Calculated properties

With ωB97M-V//ωB97X-D3(BJ), we obtain for gaseous TiH(NHMe)3 (name: hydridotris(methylamido)titanium) (remark: not checked against measurements) an ionisation energy (vertical) of 8.68 eV, an IE_ad (rearranged cation structure) of 6.19 eV, an adiabatic EA of 0.47 eV and a negative-ion vertical detachment energy of 1.04 eV. With B2GP-PLYP-D3(BJ)//ωB97X-D3(BJ), we obtain for gaseous Sb(vinyl)2 (name: divinylantimony) (remark: not checked against measurements) an ionisation energy (vertical) of 7.08 eV, an adiabatic ionization energy of 7.08 eV, a vertical electron affinity EA_v of 1.18 eV, an adiabatic EA of 1.31 eV and a negative-ion vertical detachment energy of 1.30 eV. With CCSD(T)//ωB97X-D3(BJ), we obtain for gaseous RuCl2Br (name: bromodichlororuthenium) (remark: not checked against measurements) an ionisation energy (vertical) of 9.46 eV, a vertical electron affinity EA_v of 3.06 eV, an adiabatic EA of 3.79 eV and a negative-ion vertical detachment energy of 4.18 eV. With PBE0-D3(BJ)//ωB97X-D3(BJ), we obtain for gaseous FeF3 (name: iron trifluoride) (remark: not checked against measurements) an ionisation energy (vertical) of 13.17 eV, an adiabatic ionization energy of 12.53 eV, a vertical electron affinity EA_v of 2.95 eV, an adiabatic EA of 3.25 eV and a negative-ion vertical detachment energy of 3.68 eV.